At the optB88-vdW//r²SCAN+rVV10 level, tricarbonyl(2,3-dimethylbutadiene)ruthenium adsorbed on a full inhibitor layer of trimethoxy(propyl)silane (bound by Si(nPr)(OMe)3 + H* → SiC5H13O2* + CH4O; 2.8 per nm²) on non-crystalline SiO₂ with 4.1 surface OH groups per square nanometer (1.45 nm² cell) (remark: not checked against measurements; one patch of a glass that a learned potential made; the slab has a lower form) shows an energy change on adsorption of the intact molecule (negative if bound) of -0.78 eV.